Simulation summary

Within ωB97M-V//ωB97X-D3(BJ), the exchange reaction WOF4(g) + SiCl(CH3)3(g) → WOClF3(g) + SiF(CH3)3(g) is found to have a Eckart tunneling factor at the highest transition state (100 °C) of 1, a Eckart tunneling factor at the highest transition state (200 °C) of 1, a Eckart tunneling factor at the highest transition state (300 °C) of 1 and a Eckart tunneling factor at the highest transition state (400 °C) of 1.

Within ωB97M-V//ωB97X-D3(BJ), the gas-phase protolysis Ti(CH3)2Cp2 + HCl → Ti(CH3)2CpCl + CpH is found to have a Eckart tunneling factor at the highest transition state (100 °C) of 1, a Eckart tunneling factor at the highest transition state (200 °C) of 1, a Eckart tunneling factor at the highest transition state (300 °C) of 1 and a Eckart tunneling factor at the highest transition state (400 °C) of 1.

Within ωB97M-V//ωB97X-D3(BJ) (ωB97X-V for some structures), WH(O)F3 + H2 → WH2(O)F2 + HF (gas-phase protonolysis) is found to have a Eckart tunneling factor at the highest transition state (100 °C) of 2, a Eckart tunneling factor at the highest transition state (200 °C) of 1.5, a Eckart tunneling factor at the highest transition state (300 °C) of 1.3 and a Eckart tunneling factor at the highest transition state (400 °C) of 1.2.

the gas-phase ligand exchange Ta(CH3O)5 + SiH2Cl2 → Ta(CH3O)4Cl + SiH2ClOCH3 was studied in ωB97M-V//ωB97X-D3(BJ), where its Eckart tunneling factor at the highest transition state (100 °C) equals 1, its Eckart tunneling factor at the highest transition state (200 °C) equals 1, its Eckart tunneling factor at the highest transition state (300 °C) equals 1 and its Eckart tunneling factor at the highest transition state (400 °C) equals 1.

the formation of Rh(CO)4 and HF from RhH(CO)4 and a free F atom via gas-phase abstraction was studied in ωB97M-V//ωB97X-D3(BJ), where its Eckart tunneling factor at the highest transition state (100 °C) equals 1, its Eckart tunneling factor at the highest transition state (200 °C) equals 1, its Eckart tunneling factor at the highest transition state (300 °C) equals 1 and its Eckart tunneling factor at the highest transition state (400 °C) equals 1.

Within ωB97M-V//ωB97X-D3(BJ), the gas-phase protolysis SiCl(OH)3 + H2O → Si(OH)4 + HCl is found to have a Eckart tunneling factor at the highest transition state (100 °C) of 1, a Eckart tunneling factor at the highest transition state (200 °C) of 1, a Eckart tunneling factor at the highest transition state (300 °C) of 1 and a Eckart tunneling factor at the highest transition state (400 °C) of 1.

Within ωB97M-V//ωB97X-D3(BJ), the gas-phase insertion reaction of SiHCl with Si(CH3)4 giving CH3SiHClSi(CH3)2CH3 is found to have a Eckart tunneling factor at the highest transition state (100 °C) of 1.1, a Eckart tunneling factor at the highest transition state (200 °C) of 1, a Eckart tunneling factor at the highest transition state (300 °C) of 1 and a Eckart tunneling factor at the highest transition state (400 °C) of 1.

WO(NH2)2Cl2 + NH3 → WO(NH2)3Cl + HCl (gas-phase protonolysis) was studied in ωB97M-V//ωB97X-D3(BJ), where its Eckart tunneling factor at the highest transition state (100 °C) equals 1.1, its Eckart tunneling factor at the highest transition state (200 °C) equals 1, its Eckart tunneling factor at the highest transition state (300 °C) equals 1 and its Eckart tunneling factor at the highest transition state (400 °C) equals 1.

Within ωB97M-V//ωB97X-D3(BJ), the silylation channel of the gas-phase VCl4 + SiH4 reaction leading to V(SiH3)Cl3 + HCl is found to have a Eckart tunneling factor at the highest transition state (100 °C) of 1.3, a Eckart tunneling factor at the highest transition state (200 °C) of 1.2, a Eckart tunneling factor at the highest transition state (300 °C) of 1.1 and a Eckart tunneling factor at the highest transition state (400 °C) of 1.1.

MoO2(NH2)Cl + NH3 → MoO2(NH2)2 + HCl (gas-phase protonolysis) was studied in ωB97M-V//ωB97X-D3(BJ), where its Eckart tunneling factor at the highest transition state (100 °C) equals 1, its Eckart tunneling factor at the highest transition state (200 °C) equals 0.99, its Eckart tunneling factor at the highest transition state (300 °C) equals 0.98 and its Eckart tunneling factor at the highest transition state (400 °C) equals 0.98.

the abstraction reaction SiH(CH3)3 + CF3 → SiH(CH2)(CH3)2 + CHF3 in the gas phase was studied in ωB97M-V//ωB97X-D3(BJ), where its Eckart tunneling factor at the highest transition state (100 °C) equals 8.7, its Eckart tunneling factor at the highest transition state (200 °C) equals 3.7, its Eckart tunneling factor at the highest transition state (300 °C) equals 2.5 and its Eckart tunneling factor at the highest transition state (400 °C) equals 1.9.

the gas-phase reaction Si(CH3)3(NHSi(CH3)3) + Si(NH2)(OSiH3)3 → Si(CH3)3(NH2) + Si(CH3)3(NHSi(OSiH3)3) (second reactant: a molecular model of an amino group on oxide; surface modeled: silicon oxynitride) was studied in ωB97M-V//ωB97X-D3(BJ), where its Eckart tunneling factor at the highest transition state (100 °C) equals 1, its Eckart tunneling factor at the highest transition state (200 °C) equals 1, its Eckart tunneling factor at the highest transition state (300 °C) equals 1 and its Eckart tunneling factor at the highest transition state (400 °C) equals 1.

Within ωB97M-V//ωB97X-D3(BJ), the gas-phase addition reaction of MoO2Br2 with HF giving MoO(OH)Br2F is found to have a Eckart tunneling factor at the highest transition state (100 °C) of 1.7, a Eckart tunneling factor at the highest transition state (200 °C) of 1.4, a Eckart tunneling factor at the highest transition state (300 °C) of 1.3 and a Eckart tunneling factor at the highest transition state (400 °C) of 1.2.

Within ωB97M-V//ωB97X-D3(BJ), Ta(CH3O)3(NH2)2 + NH3 → Ta(CH3O)2(NH2)3 + CH3OH (gas-phase protonolysis) is found to have a Eckart tunneling factor at the highest transition state (100 °C) of 1, a Eckart tunneling factor at the highest transition state (200 °C) of 1, a Eckart tunneling factor at the highest transition state (300 °C) of 1 and a Eckart tunneling factor at the highest transition state (400 °C) of 1.

Mo(CH3O)Cl3 + CH3OH → Mo(CH3O)2Cl2 + HCl (gas-phase protonolysis) was studied in ωB97M-V//ωB97X-D3(BJ), where its Eckart tunneling factor at the highest transition state (100 °C) equals 1, its Eckart tunneling factor at the highest transition state (200 °C) equals 1, its Eckart tunneling factor at the highest transition state (300 °C) equals 1 and its Eckart tunneling factor at the highest transition state (400 °C) equals 1.

SiH2ClOCH3 + CH3OH → SiH2(OCH3)2 + HCl (gas-phase protonolysis) was studied in ωB97M-V//ωB97X-D3(BJ), where its Eckart tunneling factor at the highest transition state (100 °C) equals 1, its Eckart tunneling factor at the highest transition state (200 °C) equals 1, its Eckart tunneling factor at the highest transition state (300 °C) equals 1 and its Eckart tunneling factor at the highest transition state (400 °C) equals 1.